Computed values

Crystal	System	Theory	Remark	Result
a-InGaZnO (In:Ga:Zn = 10:1:1)	In atom (with a share of the trapped electrons; neighbours O at 2.15, 2.17 and 2.22 Å; nearest metal In at 2.98 Å; 1.74 Å from the defect) at an O vacancy holding one H (charge -1; as H on metal; the missing O was bonded to 4 In; nearest metals In at 1.7 Å, In at 1.9 Å, In at 2.6 Å, In at 2.6 Å and In at 4.0 Å)	HSE06 on r2SCAN geometries	such values missed their lab check, which had only other elements; a learned potential made the glass; it may ionize in a larger cell; metals trap two of the electrons, and in HSE06 such forms are almost never as stable as charge +1	quadrupole coupling C_Q of ¹¹⁵In -295 MHz; field-gradient asymmetry η 0.66
a-InGaZnO (In:Ga:Zn = 1:3:6)	In atom (bonded to 5 O at 2.10 to 2.29 Å), sample 7, generated by quenching, no defect introduced	r2SCAN with semicore states	such values missed their lab check, which had only other elements; a learned potential made the glass	quadrupole coupling C_Q of ¹¹⁵In 182 MHz
amorphous In-Zn oxide (In:Zn = 2:1)	In atom (bonded to 5 O at 2.04 to 2.24 Å), defect-free, quenched sample 4	LAK on r2SCAN geometries	such values missed their lab check, which had only other elements; a learned potential made the glass; the sign means little, as η is near 1	quadrupole coupling C_Q of ¹¹⁵In -232 MHz
amorphous indium gallium oxide with an atomic In:Ga ratio of 1:2	In atom (bonded to 6 O; 2.90 Å from the defect) at an O vacancy holding two H (charge +2; as one H on metal and a hydroxyl; the missing O was bonded to 3 Ga; nearest metals Ga at 1.8 Å, Ga at 2.3 Å, Ga at 2.7 Å, Ga at 3.0 Å and Ga at 3.0 Å)	DFT-r2SCAN	such values missed their lab check, which had only other elements; a learned potential made the glass	quadrupole coupling C_Q of ¹¹⁵In -231 MHz; field-gradient asymmetry η 0.83
amorphous In-Ga oxide (In:Ga = 1:1)	In atom (bonded to 5 O; 3.81 Å from the defect) at interstitial H (charge -1; as a hydroxyl; nearest metals In at 2.4 Å, Ga at 2.4 Å, Ga at 2.5 Å, Ga at 2.8 Å and Ga at 3.1 Å)	LAK on r2SCAN geometries	such values missed their lab check, which had only other elements; a learned potential made the glass; it may ionize in a larger cell; metals trap two of the electrons, and in HSE06 such forms are almost never as stable as charge +1	quadrupole coupling C_Q of ¹¹⁵In 138 MHz
a-InGaZnO (In:Ga:Zn = 3:1:1)	In atom (bonded to 4 O; to 5 O without the defect; 2.55 Å from the defect) at an O vacancy (charge 0; the missing O was bonded to 2 In and 2 Zn; nearest metals Zn at 1.6 Å, Zn at 1.8 Å, In at 1.8 Å, In at 2.5 Å and Zn at 3.7 Å)	DFT-r2SCAN	such values missed their lab check, which had only other elements; a learned potential made the glass	quadrupole coupling C_Q of ¹¹⁵In 245 MHz; field-gradient asymmetry η 0.64
amorphous indium gallium oxide with an atomic In:Ga ratio of 2:1	In atom (bonded to 6 O; 3.63 Å from the defect) at interstitial H (charge +1; as a hydroxyl; nearest metals In at 2.5 Å, In at 2.6 Å, Ga at 2.6 Å, In at 3.0 Å and In at 3.3 Å)	HSE06 on r2SCAN geometries	such values missed their lab check, which had only other elements; a learned potential made the glass	quadrupole coupling C_Q of ¹¹⁵In -206 MHz
amorphous indium zinc oxide with an atomic In:Zn ratio of 1:1	In atom (bonded to 5 O at 2.06 to 2.19 Å), sample 7, generated by quenching, no defect introduced	r2SCAN with semicore states	such values missed their lab check, which had only other elements; a learned potential made the glass; the sign means little, as η is near 1	quadrupole coupling C_Q of ¹¹⁵In 100 MHz